{"compound": "adsorbate-free bixbyite Y₂O₃(111)", "system": "etch step CH3Cl(g) → CH3 (on 1 O) + Cl (on 3 Y) (CH3Cl breaking its C-Cl bond), A_cell = 1.94 nm²", "method": "transition-state theory on r²SCAN+rVV10", "remark": "not checked against measurements; a lower path may exist", "log10 of the forward rate per vacant site (s⁻¹) from the gas at a reactant partial pressure of 1 Torr and 250 °C": -2.3, "log10 of the forward rate per vacant site (s⁻¹) from the gas at a reactant partial pressure of 1 Torr and 600 °C": -0.1, "log10 k (k in s⁻¹, reaction from the adsorbed state, 25 °C)": -10.2, "log10 k (k in s⁻¹, reaction from the adsorbed state, 250 °C)": -0.4, "log10 k (k in s⁻¹, reaction from the adsorbed state, 600 °C)": 4.9}
{"compound": "4H-carborundum", "system": "N substituting for C paired with S substituting for C (N_C–S_C), 4H polytype, charge 0, spin 1/2, on the hexagonal site of C and the quasi-cubic site of C, about Cs symmetry, nucleus: S with 4 Si at 2.15 to 2.46 Å, part of the defect, 2.33 Å from the atom with the most spin", "method": "DD-PBE0 on HSE06 geometries", "remark": "probably depends on the cell's size", "e²Qq/h of ³³S [MHz]": 7.72, "net spin within the atom's Voronoi cell [electrons]": 0.020}
{"compound": "product adduct in the gas-phase ligand-exchange reaction of WH₃Br₂ with SiH₄ to give WH₄Br and SiH₃Br", "system": "total electron spin 1/2", "method": "ωB97X-D3(BJ)", "entropy relative to the separated reactants at 298 K and 1 bar [J/(mol K)]": -156.0, "W···Si separation in the additional bonding contact between the reactants [Å]": 2.48, "Mayer bond order of the additional W–Si bond between the two reactants": 0.64, "W···H separation in the additional bonding contact between the reactants [Å]": 1.85, "Mayer bond order of the additional W–H bond between the two reactants": 0.40, "sum of Hirshfeld atomic charges Σq over the fragment from reactant 1 [e]": -0.11}
{"compound": "aqueous conversion of [Pb(C4H3O6)(H2O)]⁻ (distorted seesaw, singlet, ligand bound by 1 alcohol O, 1 alcohol OH and 1 carboxyl O, protonated at coordinated alcohol O) to [Pb(C4H3O6)]⁻ (trigonal pyramidal, singlet, ligand bound by 1 alcohol O and 2 carboxyl O, protonated at alcohol O)", "system": "balanced by liquid water; ligand, in any protonation state: L-tartrate", "method": "LC-ωPBE-D3(BJ)/SMD//B3LYP-D4 with no outer waters", "remark": "not checked against measurements", "ΔG°(25 °C) [kJ mol⁻¹]": -17.0}